Calculations on a Cu_i center in β-MoSi2 [P6222] (atoms exchanged with reservoirs of the pure elements) with r2SCAN with HSE06 band edges (remark: an unsure finite-size correction; a lower state may be missing; not checked against measurements) yield a defect formation energy at mid-gap of 3.85 eV and a q minimizing the formation energy E_f(q) at EF = Eg/2 above the VBM of 1 e.